Computed values

Crystal; Symmetry; Functional; Remark; ΔHf [eV per atom]
tetragonal Nb2Ag; I4/mcm; DFT-HSE06; doubtful: it includes the strain energy of another functional's geometry; 0.5